SrRh2Ge2 (I4/mmm), r2SCAN-relaxed structure / PBEsol / G/A (ballistic) across (001) 0.410 ×10¹⁵ S/m² / G/A (ballistic) across (100) 0.324 ×10¹⁵ S/m² / G/A (ballistic) across (110) 0.325 ×10¹⁵ S/m² / G/A (ballistic) across (101) 0.351 ×10¹⁵ S/m² / G/A (ballistic) across (111) 0.333 ×10¹⁵ S/m²
Ru (P63/mmc), unsupported 0.64-nm-thick nanosheet with (0001) faces, made, 3 atomic planes, ordered array of 7.9 O adatoms per nm² on the upper surface / RPBE on rescaled r²SCAN geometries (remark: this method missed its lab check on elements' work functions) / electron work function W, mean of the top and bottom sides 5.11 eV
pair of neutral Hf and Pt atoms in vacuum, lowest-lying state found, central collision (b = 0), energy in the centre-of-mass frame / scalar-relativistic LDA (remark: not checked against measurements; lacks spin-orbit coupling, which matters here) / r_min at 1 eV 1.700 Å / r_min at 3 eV 1.664 Å / r_min at 10 eV 1.570 Å / r_min at 30 eV 1.420 Å / r_min at 100 eV 1.201 Å
Mo((CH3)3CN)2(CH3NCH2)(N(CH3)2) adsorbed on Mo(110) precovered with 14.3 Si per nm², 1.75 nm² cell / RPBE//rev-vdW-DF2 (remark: the same calculation in rev-vdW-DF2 missed its lab check on clean surfaces; the surface itself rearranges; an adsorbed state may be short-lived) / E_f (vs. Mo(s), CH4(g), NH3(g), H2(g)) 14.34 eV / E_ads − E_ads(clean surface), positive if weaker 2.32 eV
the reaction SiCl3CH3* → CH3* + SiCl3* on Si-terminated IrSi(011) (axes b < a < c) / harmonic transition-state theory on optB88-vdW//rev-vdW-DF2 (remark: the same calculation in rev-vdW-DF2 missed its lab check on barriers; only an estimate, as no saddle converged) / log10(k_f/s⁻¹) at 200 °C -1.3 / log10(k_f/s⁻¹) at 300 °C 1.0 / log10(k_f/s⁻¹) at 400 °C 2.7 / log10 of the reverse rate constant in s⁻¹ at 300 °C, per site at unit coverages -9.0 / log₁₀ of the surface reaction probability per collision from the gas phase at 300 °C -10.3
polar o-phase (Pca21) ZrO2 (100) film with 6 layers of metal ions and vacuum on both sides, polar axis along c, 2 NH3 adsorbed on each surface per 26 Å² cell / LDA on r²SCAN+rVV10 geometries (remark: not checked against measurements) / specific surface energy (mean of both faces, relative to the crystal and free NH3 at 0 K) 0.2 J/m^2 / E_form from bulk monoclinic P21/c and free molecular NH3 at 0 K 95.2 meV per cation / bulk energy difference ΔE, parent phase minus monoclinic (P21/c) phase 40.1 meV per cation / binding energy per adsorbed NH3 relative to the pristine film (negative for favorable binding) -1.230 eV
crystalline Fe2(CO)6(S2), molecular solid, P-1, 2 f.u. per primitive cell / r²SCAN+rVV10//rev-vdW-DF2 (remark: the same calculation in rev-vdW-DF2 missed its lab check on differences between like compounds) / sublimation energy excluding zero-point and thermal contributions 97.5 kJ/mol / subl. enthalpy (298 K) 92.8 kJ/mol
AuTlSb (Pna21), r2SCAN-relaxed structure, c < a < b / PBEsol + Boltzmann transport with a constant mean free path (remark: not checked against measurements; without dispersion, so weakly bound layers or chains may lie too far apart) / transverse orbital magnetoresistance Δρ/ρ at Bλ = 100 T nm (averaged over three axes) 4.4 % / transverse orbital magnetoresistance Δρ/ρ at Bλ = 1000 T nm (averaged over three axes) 120 % / longitudinal orbital MR ratio [ρ(B) − ρ(0)]/ρ(0) at Bℓ = 100 T nm, three-axis mean 1.4 % / longitudinal orbital MR ratio [ρ(B) − ρ(0)]/ρ(0) at Bℓ = 1000 T nm, three-axis mean 13 %
gas-phase dissociation CuCp(OH2) → Cu(OH2) + Cp / PBE0-D3(BJ)//ωB97X-D3(BJ) (remark: not checked against measurements) / bond dissociation energy at 0 K 2.81 eV
a 6-atom W cluster on bare α-MoO3(010), lowest form found, unreacted with the surface / PBEsol (remark: the same calculation in r2SCAN+rVV10 missed its lab check; an atom lies within the surface; rests on an intact structure that is metastable against reacting with the surface) / E_form per atom (vs. bulk metal) 1.70 eV / cluster binding energy per atom with respect to atoms in vacuum (> 0 if bound) 7.45 eV / reaction energy for dissociation into adsorbed fragments of 3 and 3 atoms -2.29 eV
rutile TiO2, interstitial H adjacent to interstitial H, charge 0, spin 1, about C1 symmetry, nucleus: Ti with 6 O at 1.99 to 2.04 Å, 5.46 Å from the atom with the most spin / r²SCAN on HSE06 geometries (remark: not checked against measurements) / nuclear quadrupole coupling constant C_Q of ⁴⁷Ti 12.9 MHz
fourth intermediate in the aqueous cleavage of the Si-N bond of Si(OSiH3)2(NH2)-NHSiH3 (a cluster model of silicon oxynitride) by HF2⁻, 3 further explicit waters, etchant at 1 mol/L, associative path; at this point: adduct / B3LYP-D4/C-PCM / d(Si–N) for the bond to the leaving group 2.026 Å